A nickel interstitial defect in sapphire (aluminum(III) oxide) (defect charge -1, electron spin 1/2, point symmetry ~C1) was studied in PBEsol on HSE06 geometries (remark: this charge is never the stable one), where its net spin on all the Al atoms equals 0.28 electrons, its net spin on all the Ni atoms equals 0.20 electrons and its net spin on all the O atoms equals 0.52 electrons.
Within r2SCAN on HSE06 geometries, Zr on Al's site in wurtzite AlN (space group P63mc) (charge 0, spin 1/2, about Cs symmetry) is found to have a net spin on all the Al atoms of 0.17 electrons, a net spin on all the N atoms of 0.23 electrons and a net spin on all the Zr atoms of 0.60 electrons.